Crystal  Case  Method  Remark  Result
the reaction (CH3)2NNH2* → CH3N(CH2)NH2* + H* on Mo(110) precovered with 1.8 CH2CHCHCH2 per nm²  1.12 nm² cell  harmonic transition-state theory on rev-vdW-DF2  this method missed its lab check on clean surfaces' barriers; may be too fast, as any rise to the separated fragments isn't counted  log10 of the forward rate constant in s⁻¹ at 200 °C 10.4; log10 of the forward rate constant in s⁻¹ at 300 °C 10.8; log10 of the forward rate constant in s⁻¹ at 400 °C 11.1
elementary step N₂O* → N₂* + O* on EtCp-covered Ru(0001) (1.9 EtCp nm⁻²)  1.59 nm² of surface per periodic cell  harmonic transition-state theory on RPBE//rev-vdW-DF2  the barrier may be too high, as the path starts above the reactants' lowest state; the saddle has no imaginary mode on a rigid slab; the saddle is mainly another motion than the bond's breaking  log10 of the forward rate constant in s⁻¹ at 200 °C 6.4; log10 of the forward rate constant in s⁻¹ at 300 °C 7.6; log10 of the forward rate constant in s⁻¹ at 400 °C 8.4; 300 °C reverse rate constant per site at unit coverages, log10(k/s⁻¹) -15.7; log10 of the reactive sticking probability at 300 °C, assuming no blocking by the layer -8.4